Simulation summary

1. a free-standing (112) film of 2 cation layers cut from anatase (I41/amd) TiO2, bare: PBEsol on r²SCAN+rVV10 geometries (remark: not checked against measurements; the film left that phase as it relaxed, and what it became depends on the search; these methods wrongly put other TiO2 phases below rutile) energy relative to bulk rutile (P42/mnm) 514.9 meV per cation